Calculated properties

Formula, System, Method, Remark, Result
amorphous In-Ga-Zn oxide (In:Ga:Zn = 3:1:1), "O atom (bonded to 3 In at 2.08 to 2.13 Å) (the higher in coupling of 2 such), defect-free, quenched sample 8", LAK on r2SCAN geometries, such values missed their lab check; a learned potential made the glass, ¹⁷O quadrupolar coupling constant C_Q 4.99 MHz
a-In–Ga–Zn–O with cation ratio In:Ga:Zn = 2:3:1, "O atom (bonded to 1 In and 2 Ga; 2.84 Å from the defect) (the lower in coupling of 2 such) at an O vacancy holding two H (charge 0; as two H on metals; the missing O was bonded to 1 In and 2 Ga; nearest metals Ga at 1.8 Å, In at 2.2 Å, Ga at 2.4 Å, Ga at 3.4 Å and Ga at 3.8 Å)", LAK on r2SCAN geometries, such values missed their lab check; a learned potential made the glass, ¹⁷O quadrupolar coupling constant C_Q 4.11 MHz
Ga₂O₃ in the amorphous phase, "O atom (bonded to 3 Ga; 3.39 Å from the defect) at interstitial H (charge +1; as a hydroxyl; nearest metals Ga at 2.4 Å, Ga at 2.5 Å, Ga at 2.7 Å, Ga at 3.0 Å and Ga at 3.5 Å)", LAK on r2SCAN geometries, such values missed their lab check; a learned potential made the glass; includes a lasting rearrangement of the glass, ¹⁷O quadrupolar coupling constant C_Q 5.31 MHz
a-In–Ga–Zn–O with cation ratio In:Ga:Zn = 1:3:2, "O atom (bonded to 2 Ga and 2 Zn; to 1 Ga and 2 Zn without the defect; 2.39 Å from the defect) at an O vacancy holding two H (charge 0; as two H on metals; the missing O was bonded to 1 Ga and 3 Zn; nearest metals Zn at 1.7 Å, Zn at 2.0 Å, Ga at 2.3 Å, Zn at 2.9 Å and Ga at 3.2 Å)", LAK on r2SCAN geometries, such values missed their lab check; a learned potential made the glass, ¹⁷O quadrupolar coupling constant C_Q -1.41 MHz
a-In–Ga–Zn–O with cation ratio In:Ga:Zn = 1:2:1, "O atom (bonded to 2 In and 1 Zn at 1.91 to 2.09 Å), quenched sample no. 5, free of defects", LAK on r2SCAN geometries, such values missed their lab check; a learned potential made the glass, ¹⁷O quadrupolar coupling constant C_Q 4.22 MHz
a-In–Ga–Zn–O with cation ratio In:Ga:Zn = 10:1:1, "O atom (bonded to 3 In; 3.26 Å from the defect) at interstitial H (charge -1; as a hydroxyl; nearest metals Zn at 2.5 Å, In at 2.6 Å, In at 2.8 Å, In at 2.9 Å and In at 3.3 Å)", HSE06 on r2SCAN geometries, "such values missed their lab check; a learned potential made the glass; it may ionize in a larger cell; metals trap two of the electrons, and in HSE06 such forms are almost never as stable as charge +1", ¹⁷O quadrupolar coupling constant C_Q 4.70 MHz
amorphous GaZnO_x (Ga/Zn = 5/1), "O atom (bonded to 3 Ga; 2.70 Å from the defect) at interstitial H (charge -1; as H on metal; nearest metals Ga at 1.5 Å, Zn at 2.0 Å, Ga at 3.0 Å, Ga at 3.3 Å and Ga at 3.3 Å)", HSE06 on r2SCAN geometries, such values missed their lab check; a learned potential made the glass; usually not the lowest form at this charge; includes a lasting rearrangement of the glass, ¹⁷O quadrupolar coupling constant C_Q 6.67 MHz
a-In–Ga–Zn–O with cation ratio In:Ga:Zn = 3:2:1, "O atom (bonded to 3 In and 1 Ga; 2.66 Å from the defect) at an O vacancy holding one H (charge +1; as H on metal; the missing O was bonded to 3 In and 1 Ga; nearest metals In at 2.1 Å, In at 2.3 Å, In at 2.3 Å, Ga at 2.4 Å and Ga at 3.7 Å)", HSE06 on r2SCAN geometries, such values missed their lab check; a learned potential made the glass, ¹⁷O quadrupolar coupling constant C_Q 1.80 MHz
amorphous In-Ga oxide (In:Ga = 3:1), "O atom (neighbours Ga at 1.86 Å (which has 4 O), In at 2.07 Å (6 O), In at 2.09 Å (6 O); 2.92 Å from the defect) at an O vacancy (charge +2; the missing O was bonded to 4 In; nearest metals In at 2.5 Å, In at 2.6 Å, In at 2.7 Å, In at 2.8 Å and Ga at 2.9 Å)", r2SCAN, such values missed their lab check; a learned potential made the glass, ¹⁷O quadrupolar coupling constant C_Q 4.65 MHz; EFG tensor asymmetry 0.34
amorphous InZnO_x (In/Zn = 5/1), "O atom (bonded to 4 In; 2.22 Å from the defect) at interstitial H (charge -1; as H on metal; nearest metals In at 1.8 Å, In at 1.9 Å, In at 2.1 Å, Zn at 3.1 Å and In at 3.4 Å)", LAK on r2SCAN geometries, such values missed their lab check; a learned potential made the glass; the structure isn't a minimum in HSE06; usually not the lowest form at this charge, ¹⁷O quadrupolar coupling constant C_Q -2.24 MHz
amorphous In-Ga-Zn oxide (In:Ga:Zn = 2:1:2), "O atom (bonded to 1 Ga and 2 Zn at 1.91 to 1.97 Å), defect-free, quenched sample 6", LAK on r2SCAN geometries, such values missed their lab check; a learned potential made the glass, ¹⁷O quadrupolar coupling constant C_Q -1.82 MHz
a-In–Ga–Zn–O with cation ratio In:Ga:Zn = 4:1:1, "O atom (bonded to 2 In and 1 Ga; 3.45 Å from the defect) at interstitial H (charge -1; as H on metal; nearest metals Ga at 1.6 Å, In at 2.8 Å, In at 3.1 Å, In at 3.3 Å and Ga at 3.3 Å)", r2SCAN, such values missed their lab check; a learned potential made the glass; usually not the lowest form at this charge, ¹⁷O quadrupolar coupling constant C_Q 5.42 MHz; EFG tensor asymmetry 0.26
a-In–Ga–Zn–O with cation ratio In:Ga:Zn = 2:1:1, "O atom (bonded to 1 In and 2 Zn; to 2 In and 2 Zn without the defect; 2.84 Å from the defect) at an O vacancy with one H 2.2 Å away (charge -1; as H on metal; the missing O was bonded to 1 In and 2 Ga; the metals nearest to the vacant site are Ga at 1.0 Å, Ga at 1.8 Å, In at 2.7 Å, In at 3.0 Å and Zn at 3.4 Å)", HSE06 on r2SCAN geometries, "such values missed their lab check; a learned potential made the glass; metals trap two of the electrons, and in HSE06 such forms are almost never as stable as charge +1", ¹⁷O quadrupolar coupling constant C_Q 4.72 MHz
a-In–Ga–Zn–O with cation ratio In:Ga:Zn = 1:3:6, "O atom (bonded to 1 Ga and 3 Zn at 1.87 to 2.04 Å), quenched sample no. 7, free of defects", r2SCAN with semicore states, such values missed their lab check; a learned potential made the glass, ¹⁷O quadrupolar coupling constant C_Q -3.22 MHz
a-In–Ga–Zn–O with cation ratio In:Ga:Zn = 2:1:3, "O atom (bonded to 1 In, 1 Ga and 2 Zn at 1.89 to 2.28 Å), quenched sample no. 4, free of defects", LAK on r2SCAN geometries, "such values missed their lab check; a learned potential made the glass; the sign means little, as η is near 1", ¹⁷O quadrupolar coupling constant C_Q -2.17 MHz
amorphous InGaO_x (In/Ga = 1/2), "O atom (bonded to 3 In and 1 Ga at 1.98 to 2.50 Å), quenched sample no. 7, free of defects", r2SCAN with semicore states, such values missed their lab check; a learned potential made the glass, ¹⁷O quadrupolar coupling constant C_Q 3.97 MHz
amorphous InGaO_x (In/Ga = 1/1), "O atom (bonded to 2 In and 1 Ga at 1.86 to 2.20 Å), quenched sample no. 7, free of defects", r2SCAN with semicore states, such values missed their lab check; a learned potential made the glass, ¹⁷O quadrupolar coupling constant C_Q 5.39 MHz
amorphous InZnO_x (In/Zn = 2/1), "O atom (bonded to 2 In and 1 Zn; 3.56 Å from the defect) at an O vacancy with one H 4.4 Å away (charge -1; as H on metal; the missing O was bonded to 2 In and 2 Zn; the metals nearest to the vacant site are In at 1.8 Å, In at 2.0 Å, Zn at 2.2 Å, Zn at 3.2 Å and In at 3.5 Å)", HSE06 on r2SCAN geometries, "such values missed their lab check; a learned potential made the glass; the structure isn't a minimum in HSE06; it may ionize in a larger cell; metals trap two of the electrons, and in HSE06 such forms are almost never as stable as charge +1", ¹⁷O quadrupolar coupling constant C_Q 5.21 MHz
a-In–Ga–Zn–O with cation ratio In:Ga:Zn = 1:1:2, "O atom (bonded to 2 In and 2 Zn; 2.89 Å from the defect) at an O vacancy holding two H (charge 0; as two H on metals; the missing O was bonded to 2 In and 2 Zn; nearest metals Zn at 1.8 Å, In at 2.2 Å, In at 2.4 Å, Zn at 2.6 Å and Ga at 3.3 Å)", r2SCAN, such values missed their lab check; a learned potential made the glass, ¹⁷O quadrupolar coupling constant C_Q 1.82 MHz; EFG tensor asymmetry 0.53
amorphous GaZnO_x (Ga/Zn = 1/2), "O atom (bonded to 1 Ga and 3 Zn; 2.86 Å from the defect) at an O vacancy (charge 0; the missing O was bonded to 1 Ga and 2 Zn; nearest metals Ga at 1.5 Å, Zn at 1.5 Å, Zn at 1.9 Å, Ga at 3.0 Å and Zn at 3.3 Å)", LAK on r2SCAN geometries, such values missed their lab check; a learned potential made the glass, ¹⁷O quadrupolar coupling constant C_Q -1.99 MHz
amorphous In-Ga oxide (In:Ga = 2:1), "O atom (bonded to 1 In and 2 Ga; 2.50 Å from the defect) at an O vacancy with one H 4.1 Å away (charge -1; as H on metal; the missing O was bonded to 1 In and 2 Ga; the metals nearest to the vacant site are In at 1.6 Å, In at 1.6 Å, In at 2.9 Å, In at 3.2 Å and Ga at 3.5 Å)", HSE06 on r2SCAN geometries, "such values missed their lab check; a learned potential made the glass; metals trap two of the electrons, and in HSE06 such forms are almost never as stable as charge +1", ¹⁷O quadrupolar coupling constant C_Q 6.22 MHz
amorphous GaZnO_x (Ga/Zn = 2/1), "O atom (bonded to 2 Ga and 1 Zn; 2.86 Å from the defect) at an O vacancy holding two H (charge 0; as two H on metals; the missing O was bonded to 3 Ga; nearest metals Ga at 1.8 Å, Ga at 2.1 Å, Ga at 2.2 Å, Zn at 3.4 Å and Ga at 3.5 Å)", LAK on r2SCAN geometries, such values missed their lab check; a learned potential made the glass, ¹⁷O quadrupolar coupling constant C_Q 5.39 MHz
In₂O₃ in the amorphous phase, "O atom (bonded to 3 In; 2.85 Å from the defect) at interstitial H (charge -1; as a hydroxyl; nearest metals In at 2.5 Å, In at 2.6 Å, In at 2.6 Å, In at 2.7 Å and In at 3.0 Å)", r2SCAN, "such values missed their lab check; a learned potential made the glass; it may ionize in a larger cell; metals trap two of the electrons, and in HSE06 such forms are almost never as stable as charge +1; includes a lasting rearrangement of the glass; the sign means little, as η is near 1", ¹⁷O quadrupolar coupling constant C_Q 3.95 MHz; EFG tensor asymmetry 0.97
a-In–Ga–Zn–O with cation ratio In:Ga:Zn = 1:4:1, "O atom (bonded to 2 Ga and 1 Zn; 2.84 Å from the defect) at interstitial H (charge -1; as H on metal; nearest metals Ga at 1.7 Å, Zn at 1.9 Å, Ga at 2.5 Å, Ga at 2.6 Å and Ga at 3.2 Å)", HSE06 on r2SCAN geometries, such values missed their lab check; a learned potential made the glass; usually not the lowest form at this charge, ¹⁷O quadrupolar coupling constant C_Q 5.62 MHz
amorphous In-Zn oxide (In:Zn = 1:3), "O atom (neighbours Zn at 1.95 Å (which has 5 O), Zn at 2.00 Å (4 O), In at 2.11 Å (5 O), In at 2.28 Å (5 O); 3.44 Å from the defect) at an O vacancy holding one H (charge -1; as H on metal; the missing O was bonded to 1 In and 3 Zn; nearest metals Zn at 1.9 Å, Zn at 2.0 Å, Zn at 2.1 Å, In at 2.2 Å and Zn at 3.1 Å)", HSE06 on r2SCAN geometries, "such values missed their lab check; a learned potential made the glass; it may ionize in a larger cell; metals trap two of the electrons, and in HSE06 such forms are almost never as stable as charge +1", ¹⁷O quadrupolar coupling constant C_Q 2.02 MHz; EFG tensor asymmetry 0.26
amorphous InZnO_x (In/Zn = 1/5), "O atom (bonded to 2 In and 2 Zn; 2.90 Å from the defect) at an O vacancy holding one H (charge +1; as H on metal; the missing O was bonded to 4 Zn; nearest metals Zn at 1.9 Å, Zn at 2.0 Å, Zn at 2.0 Å, Zn at 2.6 Å and In at 3.0 Å)", HSE06 on r2SCAN geometries, "such values missed their lab check; a learned potential made the glass; the sign means little, as η is near 1", ¹⁷O quadrupolar coupling constant C_Q 2.16 MHz
amorphous In-Zn oxide (In:Zn = 1:1), "O atom (bonded to 1 In and 3 Zn; 3.42 Å from the defect) at interstitial H (charge +1; as a hydroxyl; nearest metals In at 2.4 Å, Zn at 2.4 Å, In at 2.7 Å, Zn at 2.7 Å and In at 2.7 Å)", r2SCAN, "such values missed their lab check; a learned potential made the glass; the sign means little, as η is near 1", ¹⁷O quadrupolar coupling constant C_Q 2.51 MHz; EFG tensor asymmetry 0.99
amorphous InGaO_x (In/Ga = 1/5), "O atom (of a hydroxyl; neighbours Ga at 1.91 Å (which has 5 O), Ga at 1.96 Å (5 O); H at 0.986 Å; 0.99 Å from the defect) at interstitial H (charge -1; as a hydroxyl; nearest metals Ga at 2.4 Å, Ga at 2.5 Å, Ga at 2.5 Å, Ga at 2.7 Å and Ga at 2.8 Å)", LAK on r2SCAN geometries, "such values missed their lab check; a learned potential made the glass; metals trap two of the electrons, and in HSE06 such forms are almost never as stable as charge +1", ¹⁷O quadrupolar coupling constant C_Q 6.62 MHz; EFG tensor asymmetry 0.63
amorphous GaZnO_x (Ga/Zn = 1/5), "O atom (of a hydroxyl; neighbours Zn at 2.00 Å (which has 4 O), Zn at 2.01 Å (4 O), Zn at 2.04 Å (4 O); H at 0.975 Å; 0.98 Å from the defect) at interstitial H (charge -1; as a hydroxyl; nearest metals Zn at 2.2 Å, Zn at 2.4 Å, Zn at 2.4 Å, Zn at 2.4 Å and Zn at 2.8 Å)", HSE06 on r2SCAN geometries, "such values missed their lab check; a learned potential made the glass; it may ionize in a larger cell; metals trap two of the electrons, and in HSE06 such forms are almost never as stable as charge +1; includes a lasting rearrangement of the glass", ¹⁷O quadrupolar coupling constant C_Q -5.69 MHz; EFG tensor asymmetry 0.07
a-In–Ga–Zn–O with cation ratio In:Ga:Zn = 5:1:6, "O atom (bonded to 2 In and 1 Zn at 1.94 to 2.22 Å), quenched sample no. 7, free of defects", r2SCAN with semicore states, "such values missed their lab check; a learned potential made the glass; the sign means little, as η is near 1", ¹⁷O quadrupolar coupling constant C_Q 2.52 MHz
amorphous GaZnO_x (Ga/Zn = 1/1), "O atom (bonded to 1 Ga and 2 Zn at 1.83 to 1.99 Å), quenched sample no. 6, free of defects", r2SCAN with semicore states, "such values missed their lab check; a learned potential made the glass; the sign means little, as η is near 1", ¹⁷O quadrupolar coupling constant C_Q 3.99 MHz
amorphous InGaZnO₄ cooled from the melt at 3 K/ps, "O atom (bonded to 3 In and 1 Ga; 3.08 Å from the defect) at an O vacancy with one H 2.2 Å away (charge -1; as H on metal; the missing O was bonded to 1 In, 1 Ga and 2 Zn; the metals nearest to the vacant site are Ga at 1.7 Å, Zn at 1.8 Å, Zn at 2.3 Å, In at 2.4 Å and Zn at 2.9 Å)", r2SCAN, "such values missed their lab check; a learned potential made the glass; metals trap two of the electrons, and in HSE06 such forms are almost never as stable as charge +1", ¹⁷O quadrupolar coupling constant C_Q -1.61 MHz; EFG tensor asymmetry 0.57